Computed values

the gas-phase ligand exchange MoO(CH3)Cl3 + Al(CH3)3 → MoO(CH3)2Cl2 + Al(CH3)2Cl by transition-state theory with Eckart tunneling on r²SCAN-D4//ωB97X-D3(BJ) (remark: not checked against measurements; overstated, as the saddle lies below the reactants) → log10 of the rate constant in cm³ molecule⁻¹ s⁻¹ (100 °C, high-pressure limit) -13.8, log10 of the rate constant in cm³ molecule⁻¹ s⁻¹ (200 °C, high-pressure limit) -14.2, log10 of the rate constant in cm³ molecule⁻¹ s⁻¹ (300 °C, high-pressure limit) -14.5, log10 of the rate constant in cm³ molecule⁻¹ s⁻¹ (400 °C, high-pressure limit) -14.6
gas-phase abstraction Ti(CH3)2Cp2 + O → Ti(CH2)(CH3)Cp2 + OH by transition-state theory with Eckart tunneling on PW6B95-D3(BJ)//ωB97X-D3(BJ) (remark: not checked against measurements) → log10 of the rate constant in cm³ molecule⁻¹ s⁻¹ (100 °C, high-pressure limit) -10.1, log10 of the rate constant in cm³ molecule⁻¹ s⁻¹ (200 °C, high-pressure limit) -10.5, log10 of the rate constant in cm³ molecule⁻¹ s⁻¹ (300 °C, high-pressure limit) -10.7, log10 of the rate constant in cm³ molecule⁻¹ s⁻¹ (400 °C, high-pressure limit) -10.9
protonolysis reaction MoO2(OH)Br(g) + H2O(g) → MoO2(OH)2(g) + HBr(g) by transition-state theory with Eckart tunneling on PW6B95-D3(BJ)//ωB97X-D3(BJ) (remark: the same calculation in ωB97M-V missed its lab check on rates) → log10 of the rate constant in cm³ molecule⁻¹ s⁻¹ (100 °C, high-pressure limit) -21.1, log10 of the rate constant in cm³ molecule⁻¹ s⁻¹ (200 °C, high-pressure limit) -19.5, log10 of the rate constant in cm³ molecule⁻¹ s⁻¹ (300 °C, high-pressure limit) -18.5, log10 of the rate constant in cm³ molecule⁻¹ s⁻¹ (400 °C, high-pressure limit) -17.7
protonolysis reaction Ni(CH2CHCH2)2(g) + HBr(g) → Ni(CH2CHCH2)Br(g) + CH3CHCH2(g) by transition-state theory with Eckart tunneling on PBE0-D3(BJ)//ωB97X-D3(BJ) (remark: the same calculation in ωB97M-V missed its lab check on rates) → log10 of the rate constant in cm³ molecule⁻¹ s⁻¹ (100 °C, high-pressure limit) -14.9, log10 of the rate constant in cm³ molecule⁻¹ s⁻¹ (200 °C, high-pressure limit) -14.5, log10 of the rate constant in cm³ molecule⁻¹ s⁻¹ (300 °C, high-pressure limit) -14.2, log10 of the rate constant in cm³ molecule⁻¹ s⁻¹ (400 °C, high-pressure limit) -14.0
the gas-phase reaction MoO2Br2 + Si(NH2)(OSiH3)3 → MoO(OSi(OSiH3)3)(NH2)Br2, second reactant: a molecular model of an amino group on oxide; surface modeled: silicon oxynitride by transition-state theory with Eckart tunneling on r²SCAN-D4//ωB97X-D3(BJ) (remark: not checked against measurements; another of the model's groups binds in the highest saddle, which may lie too low) → log10 of the rate constant in cm³ molecule⁻¹ s⁻¹ (100 °C, high-pressure limit) -20.9, log10 of the rate constant in cm³ molecule⁻¹ s⁻¹ (200 °C, high-pressure limit) -20.4, log10 of the rate constant in cm³ molecule⁻¹ s⁻¹ (300 °C, high-pressure limit) -20.1, log10 of the rate constant in cm³ molecule⁻¹ s⁻¹ (400 °C, high-pressure limit) -19.8
gas-phase proton-transfer ligand exchange between SnCl2 and CH3C(O)OH forming Sn(CH3C(O)O)Cl + HCl by transition-state theory with Eckart tunneling on PBE0-D3(BJ)//ωB97X-D3(BJ) (remark: the same calculation in ωB97M-V missed its lab check on rates) → log10 of the rate constant in cm³ molecule⁻¹ s⁻¹ (100 °C, high-pressure limit) -14.8, log10 of the rate constant in cm³ molecule⁻¹ s⁻¹ (200 °C, high-pressure limit) -14.8, log10 of the rate constant in cm³ molecule⁻¹ s⁻¹ (300 °C, high-pressure limit) -14.7, log10 of the rate constant in cm³ molecule⁻¹ s⁻¹ (400 °C, high-pressure limit) -14.6
gas-phase conversion of RhCl(PF3)2 to Rh(SiCl3)(PF3)2 via silylation by SiHCl3 with release of HCl by transition-state theory with Eckart tunneling on r²SCAN-D4//ωB97X-D3(BJ) (remark: not checked against measurements; overstated, as the saddle lies below the reactants) → log10 of the rate constant in cm³ molecule⁻¹ s⁻¹ (100 °C, high-pressure limit) -12.9, log10 of the rate constant in cm³ molecule⁻¹ s⁻¹ (200 °C, high-pressure limit) -13.3, log10 of the rate constant in cm³ molecule⁻¹ s⁻¹ (300 °C, high-pressure limit) -13.6, log10 of the rate constant in cm³ molecule⁻¹ s⁻¹ (400 °C, high-pressure limit) -13.8
protonolysis reaction Al(CH3)2F(g) + HF(g) → Al(CH3)F2(g) + CH4(g) by transition-state theory with Eckart tunneling on PBE0-D3(BJ)//ωB97X-D3(BJ) (remark: the same calculation in ωB97M-V missed its lab check on rates; overstated, as the saddle lies below the reactants) → log10 of the rate constant in cm³ molecule⁻¹ s⁻¹ (100 °C, high-pressure limit) -9.9, log10 of the rate constant in cm³ molecule⁻¹ s⁻¹ (200 °C, high-pressure limit) -10.5, log10 of the rate constant in cm³ molecule⁻¹ s⁻¹ (300 °C, high-pressure limit) -10.9, log10 of the rate constant in cm³ molecule⁻¹ s⁻¹ (400 °C, high-pressure limit) -11.2
metathesis reaction Ti(C2H5)Cl3 + Zn(C2H5)2 → Ti(C2H5)2Cl2 + Zn(C2H5)Cl in the gas phase by transition-state theory with Eckart tunneling on PBE0-D3(BJ)//ωB97X-D3(BJ) (remark: not checked against measurements; a lower saddle may exist; overstated, as the saddle lies below the reactants) → log10 of the rate constant in cm³ molecule⁻¹ s⁻¹ (100 °C, high-pressure limit) -16.9, log10 of the rate constant in cm³ molecule⁻¹ s⁻¹ (200 °C, high-pressure limit) -16.9, log10 of the rate constant in cm³ molecule⁻¹ s⁻¹ (300 °C, high-pressure limit) -16.8, log10 of the rate constant in cm³ molecule⁻¹ s⁻¹ (400 °C, high-pressure limit) -16.8
vapor-phase H2S addition to RuOF4 producing Ru(OH)(SH)F4 by transition-state theory with Eckart tunneling on PW6B95-D3(BJ)//ωB97X-D3(BJ) (remark: not checked against measurements; spin-contaminated; needs a change of spin, so may be far slower; another path, which needs no crossing of spins, may set the rate; a far lower saddle may exist; may be far slower at low pressure) → log10 of the rate constant in cm³ molecule⁻¹ s⁻¹ (100 °C, triplet path, high-pressure limit) -23.2, log10 of the rate constant in cm³ molecule⁻¹ s⁻¹ (200 °C, triplet path, high-pressure limit) -21.1, log10 of the rate constant in cm³ molecule⁻¹ s⁻¹ (300 °C, triplet path, high-pressure limit) -19.6, log10 of the rate constant in cm³ molecule⁻¹ s⁻¹ (400 °C, triplet path, high-pressure limit) -18.4
gas-phase silylation NbH3Cp2 + SiH4 → NbH2(SiH3)Cp2 + H2 by transition-state theory with Eckart tunneling on PW6B95-D3(BJ)//ωB97X-D3(BJ) (remark: not checked against measurements; a lower saddle may exist) → log10 of the rate constant in cm³ molecule⁻¹ s⁻¹ (100 °C, high-pressure limit) -40.0, log10 of the rate constant in cm³ molecule⁻¹ s⁻¹ (200 °C, high-pressure limit) -34.4, log10 of the rate constant in cm³ molecule⁻¹ s⁻¹ (300 °C, high-pressure limit) -30.7, log10 of the rate constant in cm³ molecule⁻¹ s⁻¹ (400 °C, high-pressure limit) -28.0
protonolysis reaction GeH3I(g) + HI(g) → GeH2I2(g) + H2(g) by transition-state theory with Eckart tunneling on PW6B95-D3(BJ)//ωB97X-D3(BJ) (remark: the same calculation in ωB97M-V missed its lab check on rates) → log10 of the rate constant in cm³ molecule⁻¹ s⁻¹ (100 °C, high-pressure limit) -32.5, log10 of the rate constant in cm³ molecule⁻¹ s⁻¹ (200 °C, high-pressure limit) -28.3, log10 of the rate constant in cm³ molecule⁻¹ s⁻¹ (300 °C, high-pressure limit) -25.6, log10 of the rate constant in cm³ molecule⁻¹ s⁻¹ (400 °C, high-pressure limit) -23.6
gas-phase oxidative addition of CH4 to Mo(C6H6)(CO)2 to form MoH(C6H6)(CH3)(CO)2 by transition-state theory with Eckart tunneling on ωB97M-V//ωB97X-D3(BJ) (remark: this method missed its lab check on rates; part of the path wasn't followed, so the barrier may be higher; may be far slower at low pressure) → log10 of the rate constant in cm³ molecule⁻¹ s⁻¹ (100 °C, high-pressure limit) -18.4, log10 of the rate constant in cm³ molecule⁻¹ s⁻¹ (200 °C, high-pressure limit) -17.2, log10 of the rate constant in cm³ molecule⁻¹ s⁻¹ (300 °C, high-pressure limit) -16.3, log10 of the rate constant in cm³ molecule⁻¹ s⁻¹ (400 °C, high-pressure limit) -15.7
gas-phase oxidative addition Rh(MeCp) + CH3OH → RhH(CH3O)(MeCp) by transition-state theory with Eckart tunneling on ωB97M-V//ωB97X-D3(BJ) (remark: this method missed its lab check on rates; needs a change of spin, so may be far slower; another path, which needs no crossing of spins, may set the rate; may be far slower at low pressure) → log10 of the rate constant in cm³ molecule⁻¹ s⁻¹ (100 °C, singlet path, high-pressure limit) -17.4, log10 of the rate constant in cm³ molecule⁻¹ s⁻¹ (200 °C, singlet path, high-pressure limit) -17.0, log10 of the rate constant in cm³ molecule⁻¹ s⁻¹ (300 °C, singlet path, high-pressure limit) -16.7, log10 of the rate constant in cm³ molecule⁻¹ s⁻¹ (400 °C, singlet path, high-pressure limit) -16.5
gas-phase protolysis Rh(EtCp)(chd) + HCOOH → Rh(HCOO)(chd) + EtCpH, EtCpH: 1-ethylcyclopentadiene, chd: 1,3-cyclohexadiene by transition-state theory with Eckart tunneling on PW6B95-D3(BJ)//ωB97X-D3(BJ) (remark: the same calculation in ωB97M-V missed its lab check on rates) → log10 of the rate constant in cm³ molecule⁻¹ s⁻¹ (100 °C, high-pressure limit) -31.5, log10 of the rate constant in cm³ molecule⁻¹ s⁻¹ (200 °C, high-pressure limit) -28.1, log10 of the rate constant in cm³ molecule⁻¹ s⁻¹ (300 °C, high-pressure limit) -25.8, log10 of the rate constant in cm³ molecule⁻¹ s⁻¹ (400 °C, high-pressure limit) -24.1
the gas-phase protolysis Rh(MeCp)(chd) + HCOOH → Rh(HCOO)(chd) + MeCpH, MeCpH: 1-methylcyclopentadiene, chd: 1,3-cyclohexadiene by transition-state theory with Eckart tunneling on r²SCAN-D4//ωB97X-D3(BJ) (remark: the same calculation in ωB97M-V missed its lab check on rates) → log10 of the rate constant in cm³ molecule⁻¹ s⁻¹ (100 °C, high-pressure limit) -26.6, log10 of the rate constant in cm³ molecule⁻¹ s⁻¹ (200 °C, high-pressure limit) -24.1, log10 of the rate constant in cm³ molecule⁻¹ s⁻¹ (300 °C, high-pressure limit) -22.5, log10 of the rate constant in cm³ molecule⁻¹ s⁻¹ (400 °C, high-pressure limit) -21.3
gas-phase oxidative addition Ru(chd)(CO)2 + PH3 → RuH(PH2)(chd)(CO)2, chd: 1,3-cyclohexadiene by transition-state theory with Eckart tunneling on r²SCAN-D4//ωB97X-D3(BJ) (remark: the same calculation in ωB97M-V missed its lab check on rates; overstated, as the saddle lies below the reactants; may be far slower at low pressure; the pair may be trapped as a complex) → log10 of the rate constant in cm³ molecule⁻¹ s⁻¹ (100 °C, high-pressure limit) -9.4, log10 of the rate constant in cm³ molecule⁻¹ s⁻¹ (200 °C, high-pressure limit) -9.4, log10 of the rate constant in cm³ molecule⁻¹ s⁻¹ (300 °C, high-pressure limit) -9.7, log10 of the rate constant in cm³ molecule⁻¹ s⁻¹ (400 °C, high-pressure limit) -10.2
the gas-phase protolysis Nb(CH3)3Cl2 + HI → Nb(CH3)3ClI + HCl by transition-state theory with Eckart tunneling on PBE0-D3(BJ)//ωB97X-D3(BJ) (remark: the same calculation in ωB97M-V missed its lab check on rates) → log10 of the rate constant in cm³ molecule⁻¹ s⁻¹ (100 °C, high-pressure limit) -20.4, log10 of the rate constant in cm³ molecule⁻¹ s⁻¹ (200 °C, high-pressure limit) -18.9, log10 of the rate constant in cm³ molecule⁻¹ s⁻¹ (300 °C, high-pressure limit) -17.9, log10 of the rate constant in cm³ molecule⁻¹ s⁻¹ (400 °C, high-pressure limit) -17.1
protonolysis reaction TiCl3I(g) + HI(g) → TiCl2I2(g) + HCl(g) by transition-state theory with Eckart tunneling on PW6B95-D3(BJ)//ωB97X-D3(BJ) (remark: the same calculation in ωB97M-V missed its lab check on rates) → log10 of the rate constant in cm³ molecule⁻¹ s⁻¹ (100 °C, high-pressure limit) -21.7, log10 of the rate constant in cm³ molecule⁻¹ s⁻¹ (200 °C, high-pressure limit) -19.9, log10 of the rate constant in cm³ molecule⁻¹ s⁻¹ (300 °C, high-pressure limit) -18.6, log10 of the rate constant in cm³ molecule⁻¹ s⁻¹ (400 °C, high-pressure limit) -17.8
gas-phase protolysis Ru(CH3)Cp(CO)2 + CH3CH2OH → Ru(CH3CH2O)Cp(CO)2 + CH4 by transition-state theory with Eckart tunneling on PW6B95-D3(BJ)//ωB97X-D3(BJ) (remark: the same calculation in ωB97M-V missed its lab check on rates; another path may be far faster) → log10 of the rate constant in cm³ molecule⁻¹ s⁻¹ (100 °C, high-pressure limit) -43.2, log10 of the rate constant in cm³ molecule⁻¹ s⁻¹ (200 °C, high-pressure limit) -37.2, log10 of the rate constant in cm³ molecule⁻¹ s⁻¹ (300 °C, high-pressure limit) -33.3, log10 of the rate constant in cm³ molecule⁻¹ s⁻¹ (400 °C, high-pressure limit) -30.5
the gas-phase protolysis Al(CH3)(OH)Cl + H2O → Al(OH)2Cl + CH4 by transition-state theory with Eckart tunneling on PBE0-D3(BJ)//ωB97X-D3(BJ) (remark: the same calculation in ωB97M-V missed its lab check on rates) → log10 of the rate constant in cm³ molecule⁻¹ s⁻¹ (100 °C, high-pressure limit) -12.3, log10 of the rate constant in cm³ molecule⁻¹ s⁻¹ (200 °C, high-pressure limit) -12.5, log10 of the rate constant in cm³ molecule⁻¹ s⁻¹ (300 °C, high-pressure limit) -12.6, log10 of the rate constant in cm³ molecule⁻¹ s⁻¹ (400 °C, high-pressure limit) -12.7
the gas-phase silylation Ir(Me-amd)(CO)2 + Si2H6 → Ir(SiH3)(CO)2 + SiH3N(C(CH3)(NCH3))(CH3), Me-amd: N,N'-dimethylacetamidinate by transition-state theory with Eckart tunneling on r²SCAN-D4//ωB97X-D3(BJ) (remark: not checked against measurements) → log10 of the rate constant in cm³ molecule⁻¹ s⁻¹ (100 °C, high-pressure limit) -20.8, log10 of the rate constant in cm³ molecule⁻¹ s⁻¹ (200 °C, high-pressure limit) -19.6, log10 of the rate constant in cm³ molecule⁻¹ s⁻¹ (300 °C, high-pressure limit) -18.8, log10 of the rate constant in cm³ molecule⁻¹ s⁻¹ (400 °C, high-pressure limit) -18.2
protonolysis reaction Al(CH3)2Cl(g) + PH3(g) → Al(CH3)2(PH2)(g) + HCl(g) by transition-state theory with Eckart tunneling on r²SCAN-D4//ωB97X-D3(BJ) (remark: the same calculation in ωB97M-V missed its lab check on rates) → log10 of the rate constant in cm³ molecule⁻¹ s⁻¹ (100 °C, high-pressure limit) -26.8, log10 of the rate constant in cm³ molecule⁻¹ s⁻¹ (200 °C, high-pressure limit) -23.8, log10 of the rate constant in cm³ molecule⁻¹ s⁻¹ (300 °C, high-pressure limit) -21.9, log10 of the rate constant in cm³ molecule⁻¹ s⁻¹ (400 °C, high-pressure limit) -20.5
metathesis reaction SiH2I2 + BCl3 → SiHClI2 + BHCl2 in the gas phase by transition-state theory with Eckart tunneling on r²SCAN-D4//ωB97X-D3(BJ) (remark: not checked against measurements) → log10 of the rate constant in cm³ molecule⁻¹ s⁻¹ (100 °C, high-pressure limit) -26.9, log10 of the rate constant in cm³ molecule⁻¹ s⁻¹ (200 °C, high-pressure limit) -24.4, log10 of the rate constant in cm³ molecule⁻¹ s⁻¹ (300 °C, high-pressure limit) -22.8, log10 of the rate constant in cm³ molecule⁻¹ s⁻¹ (400 °C, high-pressure limit) -21.6
the gas-phase abstraction Cu(iPr-amd) + O → Cu(CH3CH(CH3)NC(CH3)NC(CH3)CH3) + OH, iPr-amd: N,N'-diisopropylacetamidinate by transition-state theory with Eckart tunneling on PW6B95-D3(BJ)//ωB97X-D3(BJ) (remark: not checked against measurements; in ωB97M-V at 300 °C it's limited by collisions, so only an upper bound; overstated, as the saddle lies below the reactants; the pair may be trapped as a complex) → log10 of the rate constant in cm³ molecule⁻¹ s⁻¹ (100 °C, high-pressure limit) -9.2, log10 of the rate constant in cm³ molecule⁻¹ s⁻¹ (200 °C, high-pressure limit) -9.2, log10 of the rate constant in cm³ molecule⁻¹ s⁻¹ (300 °C, high-pressure limit) -9.1, log10 of the rate constant in cm³ molecule⁻¹ s⁻¹ (400 °C, high-pressure limit) -9.1
protonolysis reaction Rh(CH3O)F5(g) + CH3OH(g) → Rh(CH3O)2F4(g) + HF(g) by transition-state theory with Eckart tunneling on PBE0-D3(BJ)//ωB97X-D3(BJ) (remark: the same calculation in ωB97M-V missed its lab check on rates; spin-contaminated; a ground state's spin is unsure; needs a change of spin, so may be far slower; another path, which needs no crossing of spins, may set the rate; overstated, as the saddle lies below the reactants) → log10 of the rate constant in cm³ molecule⁻¹ s⁻¹ (100 °C, quartet path, high-pressure limit) -12.9, log10 of the rate constant in cm³ molecule⁻¹ s⁻¹ (200 °C, quartet path, high-pressure limit) -12.9, log10 of the rate constant in cm³ molecule⁻¹ s⁻¹ (300 °C, quartet path, high-pressure limit) -12.9, log10 of the rate constant in cm³ molecule⁻¹ s⁻¹ (400 °C, quartet path, high-pressure limit) -12.8
gas-phase ligand exchange Cp2WH2 + BCl3 → Cp2W(H)Cl + BHCl2 by transition-state theory with Eckart tunneling on PBE0-D3(BJ)//ωB97X-D3(BJ) (remark: not checked against measurements) → log10 of the rate constant in cm³ molecule⁻¹ s⁻¹ (100 °C, high-pressure limit) -21.6, log10 of the rate constant in cm³ molecule⁻¹ s⁻¹ (200 °C, high-pressure limit) -20.3, log10 of the rate constant in cm³ molecule⁻¹ s⁻¹ (300 °C, high-pressure limit) -19.4, log10 of the rate constant in cm³ molecule⁻¹ s⁻¹ (400 °C, high-pressure limit) -18.8
gas-phase ligand exchange Mo((CH3)3CN)2Cl2 + SiH3N(CH3)2 → Mo((CH3)3CN)2(N(CH3)2)Cl + SiH3Cl by transition-state theory with Eckart tunneling on r²SCAN-D4//ωB97X-D3(BJ) (remark: not checked against measurements) → log10 of the rate constant in cm³ molecule⁻¹ s⁻¹ (100 °C, high-pressure limit) -18.6, log10 of the rate constant in cm³ molecule⁻¹ s⁻¹ (200 °C, high-pressure limit) -18.1, log10 of the rate constant in cm³ molecule⁻¹ s⁻¹ (300 °C, high-pressure limit) -17.8, log10 of the rate constant in cm³ molecule⁻¹ s⁻¹ (400 °C, high-pressure limit) -17.5
the gas-phase protolysis MoCp2Cl2 + CH3OH → Mo(CH3O)CpCl2 + CpH by transition-state theory with Eckart tunneling on PBE0-D3(BJ)//ωB97X-D3(BJ) (remark: the same calculation in ωB97M-V missed its lab check on rates; needs a change of spin, so may be far slower; another path, which needs no crossing of spins, may set the rate) → log10 of the rate constant in cm³ molecule⁻¹ s⁻¹ (100 °C, triplet path, high-pressure limit) -26.4, log10 of the rate constant in cm³ molecule⁻¹ s⁻¹ (200 °C, triplet path, high-pressure limit) -23.9, log10 of the rate constant in cm³ molecule⁻¹ s⁻¹ (300 °C, triplet path, high-pressure limit) -22.2, log10 of the rate constant in cm³ molecule⁻¹ s⁻¹ (400 °C, triplet path, high-pressure limit) -20.9
gas-phase oxidative addition Ir(hfac)(CO) + CH4 → IrH(hfac)(CH3)(CO), hfac = 1,1,1,5,5,5-hexafluoropentane-2,4-dionate, hfac: hexafluoroacetylacetonate by transition-state theory with Eckart tunneling on r²SCAN-D4//ωB97X-D3(BJ) (remark: the same calculation in ωB97M-V missed its lab check on rates; in ωB97M-V at 300 °C it's limited by collisions, so only an upper bound; overstated, as the saddle lies below the reactants; may be far slower at low pressure) → log10 of the rate constant in cm³ molecule⁻¹ s⁻¹ (100 °C, high-pressure limit) -9.3, log10 of the rate constant in cm³ molecule⁻¹ s⁻¹ (200 °C, high-pressure limit) -9.2, log10 of the rate constant in cm³ molecule⁻¹ s⁻¹ (300 °C, high-pressure limit) -9.2, log10 of the rate constant in cm³ molecule⁻¹ s⁻¹ (400 °C, high-pressure limit) -9.1
gas-phase oxidative addition of CH4 to Pt(CH3)2(CO)2 to form PtH(CH3)3(CO)2 by transition-state theory with Eckart tunneling on r²SCAN-D4//ωB97X-D3(BJ) (remark: the same calculation in ωB97M-V missed its lab check on rates; may be far slower at low pressure) → log10 of the rate constant in cm³ molecule⁻¹ s⁻¹ (100 °C, high-pressure limit) -44.1, log10 of the rate constant in cm³ molecule⁻¹ s⁻¹ (200 °C, high-pressure limit) -37.6, log10 of the rate constant in cm³ molecule⁻¹ s⁻¹ (300 °C, high-pressure limit) -33.2, log10 of the rate constant in cm³ molecule⁻¹ s⁻¹ (400 °C, high-pressure limit) -30.1
the gas-phase abstraction SiCl(CH3)3 + CH3 → SiCl(CH2)(CH3)2 + CH4 by transition-state theory with Eckart tunneling on ωB97M-V//ωB97X-D3(BJ) → log10 of the rate constant in cm³ molecule⁻¹ s⁻¹ (100 °C, high-pressure limit) -19.0, log10 of the rate constant in cm³ molecule⁻¹ s⁻¹ (200 °C, high-pressure limit) -17.8, log10 of the rate constant in cm³ molecule⁻¹ s⁻¹ (300 °C, high-pressure limit) -17.0, log10 of the rate constant in cm³ molecule⁻¹ s⁻¹ (400 °C, high-pressure limit) -16.4